First-principles data

With r2SCAN+U, we obtain for Mn3Ge2O(PO4)6 [R-3] a formation enthalpy of -2.19 eV atom⁻¹.